Computed values

vacancy-compensated Ba-doped Pca2₁ ZrO<sub>2</sub>, Ba on 3.12% of cation sites and vacancies on 1.56% of O sites, 0% biaxial strain relative to the polar phase's (001) plane, lowest-energy orientation for this phase, one Zr<sub>31</sub>BaO<sub>63</sub> SQS cell
functional: r²SCAN+rVV10
mean Bader charge of Ba: 1.53 e
mean Bader charge of Zr: 2.68 e
mean Bader charge of O: -1.34 e

vacancy-compensated Ba-doped Pca2₁ HfO<sub>2</sub>, Ba on 3.12% of cation sites and vacancies on 1.56% of O sites, (111) film, -1% biaxial strain, one Hf<sub>31</sub>BaO<sub>63</sub> SQS
functional: r²SCAN+rVV10
mean Bader charge of Ba: 1.52 e
mean Bader charge of Hf: 2.72 e
mean Bader charge of O: -1.36 e

Ba-doped tetragonal (P42/nmc) Hf<sub>0.5</sub>Zr<sub>0.5</sub>O<sub>2</sub> with Ba on 3.12% of cation sites and compensating vacancies on 1.56% of O sites, -1% biaxial strain relative to the polar phase's (111) plane, lowest-energy orientation for this phase, one Zr<sub>16</sub>Hf<sub>15</sub>BaO<sub>63</sub> SQS cell
functional: r²SCAN+rVV10
remark: the tetragonal cell is distorted, and is tetragonal only on average
mean Bader charge of Ba: 1.54 e
mean Bader charge of Hf: 2.72 e
mean Bader charge of Zr: 2.70 e
mean Bader charge of O: -1.36 e

Ba-doped tetragonal (P42/nmc) Hf<sub>0.5</sub>Zr<sub>0.5</sub>O<sub>2</sub> with Ba on 6.25% of cation sites and compensating vacancies on 3.12% of O sites, -2% biaxial strain relative to the polar phase's (111) plane, lowest-energy orientation for this phase, one Hf<sub>15</sub>Zr<sub>15</sub>Ba<sub>2</sub>O<sub>62</sub> SQS cell
functional: r²SCAN+rVV10
remark: the tetragonal cell is distorted, and is tetragonal only on average
mean Bader charge of Ba: 1.55 e
mean Bader charge of Hf: 2.72 e
mean Bader charge of Zr: 2.68 e
mean Bader charge of O: -1.36 e

P21/c HfO<sub>2</sub> with 9.38% of the cations replaced by Ba, charge-balanced by O vacancies at 4.69% site concentration, zero external stress, random alloy modelled by one Hf<sub>29</sub>Ba<sub>3</sub>O<sub>61</sub> SQS
functional: r²SCAN+rVV10
mean Bader charge of Ba: 1.54 e
mean Bader charge of Hf: 2.71 e
mean Bader charge of O: -1.36 e

vacancy-compensated Ba-doped Pca2₁ ZrO<sub>2</sub>, Ba on 6.25% of cation sites and vacancies on 3.12% of O sites, (001) film, 0% biaxial strain, one Zr<sub>30</sub>Ba<sub>2</sub>O<sub>62</sub> SQS
functional: r²SCAN+rVV10
mean Bader charge of Ba: 1.54 e
mean Bader charge of Zr: 2.68 e
mean Bader charge of O: -1.34 e